According to transition-state theory on RPBE with r²SCAN+rVV10's prefactor, an Mo adatom at a close-packed step on Mo(110) with Si at alternate step-edge sites (remark: the same calculation in r2SCAN+rVV10 missed its lab check on barriers; the adatom is metastable, as it's lower once it enters or rearranges the surface; the added element's arrangement is assumed) has an edge-diffusion jump rate per path along the base of the step at 25 °C of 11 s⁻¹, an edge-diffusion jump rate per path along the base of the step at 100 °C of 2100 s⁻¹, an edge-diffusion jump rate per path along the base of the step at 250 °C of 870000 s⁻¹ and an edge-diffusion jump rate per path along the base of the step at 400 °C of 2.4e+07 s⁻¹.

According to PBEsol, the Ni-rich anti-phase boundary on the (1 1 1) plane with translation vector 1/2[1 -1 1] in NiAl (CsCl structure) (remark: not checked against measurements) has an APB energy, Al-rich limit (μ_Al of elemental Al) of 1.725 J/m^2.